First-principles data

Within DFT-r2SCAN, Ta2Nb2WRe3 (Pn-3m) is found to have a net magnetic moment μ of 0.00 μB/atom.
Within PBE0, CoAlO3 (R3c) is found to have an atomic volume of 8.4 Å³ per atom.
Within a learned potential, on a structure that the potential relaxed and DFT didn't, Sr5Ir2IF (I4/mcm) is found to have a volume after relaxation with a machine-learning interatomic potential instead of DFT of 28.92 Å³ per atom, a ΔE_f with both energy and relaxation from an ML potential instead of DFT of -1.010 eV per atom and a MLIP energy above competing phases (MLIP-relaxed structure, no DFT relaxation) of 146 meV atom⁻¹.
When MoO3 (α, orthorhombic, Pnma) is measured, the optical gap is 3.1 eV (powder, 298 K, approximate, UV-Vis diffuse reflectance). Within DD-r2SCANH with spin-orbit coupling, beta′-MoO3 is found to have a calculated electronic band gap of 3.27 eV.
Within DFT-HSE06, NaAgAl2F8 (P21/m) is found to have a calculated electronic band gap of 5.24 eV.
Within HSEsol, Mg31GaAsSe31 (R3m) is found to have a calculated electronic band gap of 2.79 eV.
Mg2Hf (P-3m1) (face: (0 0 1)) was studied in r2SCAN, with faces that a learned potential relaxed and DFT didn't, where its formation energy of a 5 nm nanoparticle from MLIP-relaxed slabs (no DFT relaxation) equals 0.294 eV per atom.
Within DFT (LDA), Sc6Cu16Si7 (Fm-3m) is found to have a bulk elastic modulus of 156 GPa.
Within DFT-r2SCAN, Zr3Mo4Ge2Si2 (Immm) is found to have a net magnetic moment μ of 0.00 μB/atom.
Within DFT-r2SCAN, interstitial He in Zr6N (P-31m) is found to have a binding energy of a single interstitial He atom of -2.36 eV, an effective volume of one added helium atom of 6.6 Å³ and a difference in total cell magnetic moment (with minus without one interstitial He atom) of 0.00 μB.
Within DFT-r2SCAN, B4AsP3 (I-42m) is found to have an atomic volume of 12.1 Å³ per atom.
The (001) surface plane of InSe (Pnnm) was studied in r2SCAN+rVV10, where its surface energy per unit area equals 0.52 J m⁻².
Pt7AuSb16 (R-3) was studied in r2SCAN+rVV10, where its bulk elastic modulus equals 117 GPa.
Within DFT-r2SCAN, the (20-1) surface plane of Ca13Pb2Ti15Tc2O48 (P1) is found to have a surface energy per unit area of 1.09 J m⁻².
When Mg2SiO4 (forsterite, Pnma) is measured, the band gap is 8.4 eV (single crystal). Mg2SiO4 (Fd-3m) was studied in GW (G0W0 from r2SCAN), where its calculated electronic band gap equals 8.65 eV.
Mn2CoAlC (P4/mmm) was studied in DFT-r2SCAN, where its mass density equals 5.91 g/cc, its signed distance to the hull of all other phases (positive above) equals 138 meV atom⁻¹, its cohesive energy equals 4.60 eV per atom and its electronic density of states at the Fermi level N(E_F) equals 0.55 per eV per atom.
ordered Ba0.5Ca0.5O2 (P21/c) was studied in DFT-r2SCAN, where its enthalpy of formation equals -2.10 eV per atom.
BaYHO2 (Imma) was studied in DFT-r2SCAN, where its enthalpy of formation equals -2.63 eV per atom.
Within DFT-HSE06, Mg7H12F2 (P21/c) is found to have a calculated E_g^dir of 5.85 eV.
Sr16Hf15TeO48 (P1) (compare: mixture) was studied in DFT (LDA), where its DFT-LDA atomic volume equals 13.17 Å³ per atom and its formation energy in the local density approximation equals -3.605 eV per atom.
TlLaThTiO6 (P4/nmm) was studied in DFT-r2SCAN, where its bulk elastic modulus equals 83 GPa.
Within DFT-r2SCAN, NaZr2N3 (P63/mmc) is found to have a shear modulus μ of 79 GPa and a Young modulus of 200 GPa.
Mn2Ni3In (P-3m1) was studied in DFT-r2SCAN, where its enthalpy of formation equals -0.23 eV per atom.
Within DFT-r2SCAN, MgZr3Al3 (P-6m2) is found to have an enthalpy of formation of -0.34 eV per atom.